DFT results

## amorphous In-Ga-Zn oxide (In:Ga:Zn = 5:1:3), O atom (bonded to 3 In and 1 Zn; 2.76 Å from the defect) at an O vacancy holding one H (charge -1; as H on metal; the missing O was bonded to 2 In and 2 Zn; nearest metals Zn at 1.7 Å, Zn at 2.0 Å, In at 2.3 Å, In at 2.4 Å and Ga at 3.5 Å)
r2SCAN results
remark: not checked against measurements; a learned potential made the glass; it may ionize in a larger cell; metals trap two of the electrons, and in HSE06 such forms are almost never as stable as charge +1; without the cell's charged background, about 0.2 eV higher per unit of positive charge; with the core hole its sign may differ
initial-state ΔBE(O 1s) vs. the O mean in the defect-free film: -0.35 eV
ΔE$_{B}$(O 1s, initial state) with respect to the same site in the defect-free cell: 0.12 eV